HfPd2Au (P4/mmm) / r²SCAN / CIELAB lightness 73 / CIELAB a* 3 / b* -2 / CIELAB chroma C* 3
B4CrMn2 (Immm) / r²SCAN / CIELAB lightness 77 / CIELAB a* 0.00 / b* 4 / CIELAB chroma C* 4
In5Bi (Cmmm) / r²SCAN / CIELAB lightness 93 / CIELAB a* -1 / b* -1 / CIELAB chroma C* 1
Ag5Al2Au5 (C2/m) / r²SCAN / CIELAB lightness 89 / CIELAB a* 3 / b* 6 / CIELAB chroma C* 7
AsNiPa (P-6m2) / r²SCAN / CIELAB lightness 77 / CIELAB a* 1 / b* 2 / CIELAB chroma C* 2
LaPd2 (P6/mmm) / r²SCAN / CIELAB lightness 78 / CIELAB a* -5 / b* 1 / CIELAB chroma C* 5
CuIrSi2Sr (I-4m2) / r²SCAN / CIELAB lightness 69 / CIELAB a* 17 / b* 9 / CIELAB chroma C* 19
Cu2In3Mg4 (C2/m) / r²SCAN / CIELAB lightness 88 / CIELAB a* 0.00 / b* -3 / CIELAB chroma C* 3
BaPdAgSb2 (I-4m2) / r²SCAN+rVV10 / CIELAB lightness 73 / CIELAB a* -1 / b* -1 / CIELAB chroma C* 2
TiPd2Cu (I4/mmm) / r²SCAN / CIELAB lightness 79 / CIELAB a* 0.00 / b* 2 / CIELAB chroma C* 2
YMg3Zn8 (R3m) / r²SCAN / CIELAB lightness 88 / CIELAB a* -1 / b* -2 / CIELAB chroma C* 2
Cu3Si (tricopper silicide) (Pmmn) / r²SCAN / CIELAB lightness 70 / CIELAB a* 1 / b* -12 / CIELAB chroma C* 12